First-principles data

r²SCAN+rVV10 gives a neutral Pd-on-Ni antisite (site 2 of 7) in CoPdNi10 in Imm2 (36-atom cell) a density of states within about 0.4 eV of the Fermi level of 1.267 states/eV per atom, a spin polarisation near the Fermi level of -76.53 %, a net spin moment of the cell of 28.24 μB and a largest spin moment on one atom of 2.058 μB.